Within HSE06+D3, a sheet of MgAl2Se4 in R-3m (2 layers) is found to have a cleavage energy of 0.19 J/m2. Neutral oxygen in an interstitial position (O_i) in Y3ZnGa3Ge2 in P31m (27-atom cell) was studied in AM05, where its density of states within about 0.4 eV of the Fermi level equals 0.380 states/eV per atom. Within r2SCAN, a neutral phosphorus vacancy (V_P) (site 2 of 3) in Ga5AlP3Sb3 in Pmm2 (24-atom cell, from the pure elements) is found to have a defect formation energy of 3.38 eV. the Cs2SeCl6(110) surface in Fm-3m (10.9 Å film) was studied in r2SCAN, where its ionization energy equals 6.94 eV. the YZn4Ga2(110) surface in Cmmm (3.9 Å film) was studied in MGGAC, where its density of states within about 0.2 eV of the Fermi level equals 0.595 states/eV per atom. the KSrBr3(110) surface in Cmcm (12.6 Å film) was studied in WC, where its ionization energy equals 6.40 eV. Pb2CdS3 in Imm2 was studied in r²SCAN+rVV10, where its hole mass (harmonic mean over directions) equals 0.564 m_e. Within TM, the CaAgGa4(110) surface in C2/m (15.3 Å film) is found to have a density of states within about 0.2 eV of the Fermi level of 0.373 states/eV per atom. A nanosheet of orthorhombic SiP2 in Pnma (3 layers) was studied in r²SCAN+rVV10, where its hole mass (harmonic mean over directions) equals 0.880 m_e. TiAsSe4 in P2/m was studied in HSE06+D3(BJ), where its density of states within about 0.4 eV of the Fermi level equals 0.294 states/eV per atom. the Sc4ZrAg(101) surface in P4/mmm (9.3 Å film) was studied in LDA, where its calculated band gap equals 0.00 eV. The (001) surface of LiYF4 in I41/a (10.7 Å film) was studied in r2SCAN, where its ionization energy equals 9.20 eV. CaY2Se4 in Imma was studied in PET-OMAD-S (machine-learned potential), where its volume equals 27.3 Å³/atom. the Rh2AgGa2(100) surface in P4/mbm (10.6 Å film) was studied in HSEsol (remark: doubtful: it includes the strain energy of another functional's geometry), where its surface energy equals 1.94 J/m2. Within r2SCAN, a sulfur-for-fluorine substitution (S_F) in KF in Pm-3m (1 in 16) is found to have a lattice constant a of 3.244 Å, a mean distance from the doped site to its 8 nearest neighbours of 2.993 Å and a change in volume per atom of 6.351 %. Within PET-MAD-S 1.6 (machine-learned potential), SrZrPt2 in P4/mmm (remark: without LO-TO splitting) is found to have a top optical phonon of 188 cm-1. the Co2Pt5Ni3(100) surface in C2/m (12.2 Å film) was studied in PBEsol, where its net moment equals 0.78 μB/atom. A neutral indium vacancy (V_In) (next to 4 Ag, 4 In and 4 Sn) in AgIn2Sn2 in I4mm (25-atom cell) was studied in PBEsol, where its density of states within about 0.4 eV of the Fermi level equals 0.428 states/eV per atom. Within MACE-MPA-0 (machine-learned potential), Fe2Pt6Ni in Fmmm is found to have an energy of formation of -0.19 eV/atom. Within B3LYP, a neutral O vacancy in Cd2OS in P3m1 (36-atom cell) is found to have a calculated widest gap near the Fermi level of 1.944 eV and a calculated gap between filled and empty levels of 1.944 eV. Within r2SCAN, ThIr2Ge2 in P4/nmm (remark: doubtful) is found to have a density of states within about 0.2 eV of the Fermi level of 0.463 states/eV per atom. Within r²SCAN+SOC, Mg10NiRh7Bi2 in I4/mmm (close pair) is found to have a density of states within about 0.4 eV of the Fermi level of 0.451 states/eV per atom. A cadmium-for-tellurium substitution (Cd_Te) (site 1 of 5) in Ga7Te10 in R32 (1 in 20) was studied in optB86b-vdW (remark: doubtful: it includes the strain energy of another functional's geometry), where its substitution energy equals 1.91 eV. Within HSE06, a selenium-for-tellurium substitution (Se_Te) in Y6ZnTe2 in P-62m (1 in 6) is found to have a density of states within about 0.4 eV of the Fermi level of 0.937 states/eV per atom.